Computed values

Tl₂PuO₂F₄ [C2/m, no. 12] / r2SCAN+U / Pu atomic magnetic moment μ(Pu): 1.67 Bohr magnetons / O atomic magnetic moment μ(O): -0.11 Bohr magnetons
BaPuV₂O₈ (barium plutonium vanadium oxide) [C2/m, no. 12] / DFT-r2SCAN / Pu atomic magnetic moment μ(Pu): 3.49 Bohr magnetons
Hf₂Mn₃Ni intermetallic [R3̄m, no. 166] / DFT-r2SCAN / Hf atomic magnetic moment μ(Hf): -0.65 Bohr magnetons / Mn atomic magnetic moment μ(Mn): 3.13 Bohr magnetons / Ni atomic magnetic moment μ(Ni): 0.62 Bohr magnetons
Sr₂LaPtO₆ (strontium lanthanum platinum oxide) [Fm3̄m, no. 225] / DFT-r2SCAN / Pt atomic magnetic moment μ(Pt): 0.37 Bohr magnetons / O atomic magnetic moment μ(O): 0.08 Bohr magnetons